Computed values

1. Ti2Cl (P-3m1): rev-vdW-DF2 D_calc 3.93 g/cm^3, DOS at the Fermi level 0.80 per eV per atom
2. Cs3Fe4(PO4)4 (P1): r2SCAN D_calc 3.59 g/cm^3, cohesive energy (E_coh) 5.10 eV atom⁻¹, DOS at the Fermi level 0.455 per eV per atom
3. Cs2AgCuO2 (Pnnm): r2SCAN D_calc 4.64 g/cm^3, signed distance to the hull of all other phases (positive above) 17 meV atom⁻¹, cohesive energy (E_coh) 3.26 eV atom⁻¹
4. Lu4MnNi3Si4 (P21/m): LDA D_calc 9.54 g/cm^3, DOS at the Fermi level 0.61 per eV per atom
5. ordered Sn0.5Ge0.5S (Cm): r2SCAN+rVV10 D_calc 4.61 g/cm^3, signed distance to the hull of all other phases (positive above) 32 meV atom⁻¹, cohesive energy (E_coh) 3.80 eV atom⁻¹
6. LiTlCu2O4 (P42/mmc): r2SCAN D_calc 7.65 g/cm^3, signed distance to the hull of all other phases (positive above) 107 meV atom⁻¹, cohesive energy (E_coh) 3.76 eV atom⁻¹, DOS at the Fermi level 0.23 per eV per atom
7. NaGaGe (P63/mmc): r2SCAN D_calc 3.91 g/cm^3, cohesive energy (E_coh) 2.81 eV atom⁻¹
8. Hf2CO2 (R-3m): r2SCAN+rVV10 D_calc 10.09 g/cm^3, cohesive energy (E_coh) 7.88 eV atom⁻¹
9. AsP3 (R3): r2SCAN D_calc 3.36 g/cm^3, cohesive energy (E_coh) 3.19 eV atom⁻¹
10. YCo2B6 (Immm): r2SCAN D_calc 5.72 g/cm^3, signed distance to the hull of all other phases (positive above) 40 meV atom⁻¹, cohesive energy (E_coh) 6.09 eV atom⁻¹, DOS at the Fermi level 0.26 per eV per atom
11. Ba2FeAuO6 (Fm-3m): r2SCAN+U D_calc 7.86 g/cm^3, signed distance to the hull of all other phases (positive above) 84 meV atom⁻¹
12. Th4Pa3Re3 (P63mc): r2SCAN D_calc 14.02 g/cm^3, signed distance to the hull of all other phases (positive above) 50 meV atom⁻¹, cohesive energy (E_coh) 6.59 eV atom⁻¹, DOS at the Fermi level 1.10 per eV per atom
13. C14 TiZn2 (P63/mmc): r2SCAN D_calc 6.70 g/cm^3, signed distance to the hull of all other phases (positive above) -57 meV atom⁻¹, cohesive energy (E_coh) 2.83 eV atom⁻¹, DOS at the Fermi level 0.47 per eV per atom
14. K2NaBP2 (C2/m): PBE D_calc 1.74 g/cm^3, signed distance to the hull of all other phases (positive above) -8 meV atom⁻¹, cohesive energy (E_coh) 3.08 eV atom⁻¹
15. Rb3Ag3Nb2S8 (C2): r2SCAN+rVV10 D_calc 3.84 g/cm^3, signed distance to the hull of all other phases (positive above) -2 meV atom⁻¹, cohesive energy (E_coh) 4.17 eV atom⁻¹
16. AgLuS2 (I41md): PBE D_calc 6.72 g/cm^3, signed distance to the hull of all other phases (positive above) 32 meV atom⁻¹, cohesive energy (E_coh) 4.47 eV atom⁻¹
17. FeBrF2 (P4/nmm): r2SCAN+U D_calc 3.57 g/cm^3, signed distance to the hull of all other phases (positive above) 79 meV atom⁻¹
18. Fe3MoO6 (P-1): r2SCAN+U D_calc 5.57 g/cm^3, signed distance to the hull of all other phases (positive above) 57 meV atom⁻¹
19. Sc4In3Pb (Im-3m): r2SCAN D_calc 6.60 g/cm^3, cohesive energy (E_coh) 3.70 eV atom⁻¹, DOS at the Fermi level 0.69 per eV per atom
20. Cu2GaAlS4 (P-4m2): r2SCAN D_calc 3.96 g/cm^3, signed distance to the hull of all other phases (positive above) 12 meV atom⁻¹, cohesive energy (E_coh) 4.08 eV atom⁻¹
21. PI4Cl3 (P-1): r2SCAN+D4 D_calc 3.45 g/cm^3
22. Au3Ti4N3 (R-3m): r2SCAN D_calc 10.81 g/cm^3, signed distance to the hull of all other phases (positive above) 22 meV atom⁻¹, cohesive energy (E_coh) 5.63 eV atom⁻¹, DOS at the Fermi level 0.42 per eV per atom
23. CuInGeS4 (I-4): r2SCAN+rVV10 D_calc 4.11 g/cm^3, signed distance to the hull of all other phases (positive above) 2 meV atom⁻¹, cohesive energy (E_coh) 3.85 eV atom⁻¹; vs observed: CuInGeS4 (tetragonal): density = 4.0777 g/cm³ (calculated from lattice parameters, X-ray)
24. vanadyl phosphate (P4/n): r2SCAN+U D_calc 3.37 g/cm^3, signed distance to the hull of all other phases (positive above) -66 meV atom⁻¹